First-principles data

| formula | symmetry | system | theory | remark | heat of formation [eV atom⁻¹] |
|---|---|---|---|---|---|
| TiNb2V | F-43m | - | BEEF-vdW | doubtful: it includes the strain energy of another functional's geometry | 0.1 |
| BaSr2TiAl2O9 | P-3m1 | - | MS2 | doubtful: it includes the strain energy of another functional's geometry | -3.0 |
| W2Nb2VCr3C6 | Pm | - | r2SCAN meta-GGA | - | -0.2 |
| Ta4V4FeCo3 | P422 | - | HSE06 hybrid DFT | - | 0.2 |
| Ba2SiSe3S | P21 | - | MACE-MPA-0 (machine-learned potential) | - | -1.5 |
| In2BiSe2S2 | Imma | - | SevenNet-0 (machine-learned potential) | - | -0.4 |
| BaCrS2 | P4/nmm | - | SevenNet-l3i5 (machine-learned potential) | - | -1.3 |
| InAl2P2As | I-4m2 | - | HSE06 hybrid DFT | - | -0.6 |
| HfZrS3Te | Pm | ultrathin sheet, 1L | PET-OMat-S (machine-learned potential) | doubtful: it includes the strain energy of another functional's geometry | -1.4 |
| YHBrI | P63mc | - | PET-OMat-S+D3(BJ) (machine-learned potential) | - | -1.6 |
| SrCaPd2P2 | Pmm2 | - | r2SCAN meta-GGA | - | -1.1 |
| CaMgP2Te3Se3 | P1 | - | r2SCAN+D3(BJ) | - | -0.7 |